Computed values

We ran HSE on H_i near Al$_2$O$_3$/As-terminated GaAs(001) (2.4 Å into the GaAs from interface 2, the lower As-terminated (001) face of GaAs against Al2O3, bonded to 1 As at charge +1, bonded to 1 Ga at charge -1) (remark: one site in one model; this method missed its lab check) and found that its Fermi contact coupling of 69Ga at the atom carrying the most spin, charge state 0 is 1749.6 MHz.

When an As-vacancy defect near the interface of pseudomorphically strained In$_{0.5}$Al$_{0.5}$As on In$_{0.5}$Ga$_{0.5}$As(001) (d$_{int}$ = 3.7 Å in In$_{0.5}$Ga$_{0.5}$As (interface #1), 1NN shell: 2 Ga, 2 In) is calculated with HSE (remark: one site in one model; this method missed its lab check), the Fermi contact coupling of 69Ga at the atom carrying the most spin, charge state -2 is 865.1 MHz.

When a near-interface N vacancy complexed with 2 H atoms at Al$_2$O$_3$/Al$_{0.25}$Ga$_{0.75}$N(0001) (1.5 Å from the Al$_2$O$_3$/Ga-face Al$_{0.25}$Ga$_{0.75}$N(0001) interface (interface 1), on the Al$_{0.25}$Ga$_{0.75}$N side) is calculated with HSE (remark: one site in one model; the passivant doesn't stay bonded at the defect; the defect moves or rebonds away from this site; its depth differs with its charge; this method missed its lab check), the Fermi contact coupling of 69Ga at the atom carrying the most spin, charge state +4 is 2767.2 MHz.

We ran HSE on an As vacancy near the interface of pseudomorphic Al0.25Ga0.75As on GaAs(001) (0.7 Å into the GaAs from interface 1, at a site bonded to 4 Ga) (remark: one site in one model; this method missed its lab check) and found that its Fermi contact coupling of 69Ga at the atom carrying the most spin, charge state +2 is 227.1 MHz.